DFT results

We ran PBE+D3 on a neutral aluminum monovacancy (site 2 of 2) in Al2InP3 (P3m1, trigonal) (periodic cell with 24 atoms) and found that its calculated largest spacing between adjacent energy levels near the Fermi level is 1.238 eV and its calculated gap between the highest occupied and lowest unoccupied levels is 0.000 eV.
We ran vdW-DF2 on InGaO3 (R32, rhombohedral) and found that its calculated largest spacing between adjacent energy levels near the Fermi level is 1.630 eV and its calculated gap between the highest occupied and lowest unoccupied levels is 1.630 eV. Experiment gives InGaO3 (β-Ga2O3 type, C2/m) a band gap of 3.3 eV (approximate).
We ran r²SCAN on a neutral phosphorus antisite on the arsenic site (site 1 of 2) in Al4PAs3 (Pmm2, orthorhombic) (periodic cell with 32 atoms) and found that its calculated largest spacing between adjacent energy levels near the Fermi level is 1.676 eV and its calculated gap between the highest occupied and lowest unoccupied levels is 1.676 eV.
We ran PBE on Sn3ZrS8 (R-3m, rhombohedral) and found that its calculated largest spacing between adjacent energy levels near the Fermi level is 0.644 eV and its calculated gap between the highest occupied and lowest unoccupied levels is 0.644 eV.